* Ti5Pt4Pd (P4/mmm), (110) surface, 7.9 Å film: vdW-DF2 work function 4.39 eV
* BaCa3Pd, thin (10-10)-oriented layer, ~14 Å thick, indexed on the ordered crystal's axes: GGA-PBEsol work function 2.55 eV
* LaIrAs2, thin (11-20)-oriented layer, around 10 Å in thickness, indices relative to the ordered structure's axes, outermost La exchanged for Y: BLYP work function 3.63 eV
* CaAu2In2(100) surface (I4/mmm), film thickness 6.5 Å: r²SCAN work function 3.79 eV
* Rb4Hg2O (C2/m), (110) surface, 8.2 Å film: HISS work function 1.82 eV
* TiMo3Ga2C2(11-20) surface (P3m1), film thickness 7.6 Å: LDA work function 4.18 eV
* CaPtZn2(11-20) surface (R3m), film thickness 4.4 Å: GGA-PBEsol (remark: doubtful) work function 3.09 eV
* V5Al3 (I-4m2), (100) surface, 3.7 Å film: r²SCAN work function 4.16 eV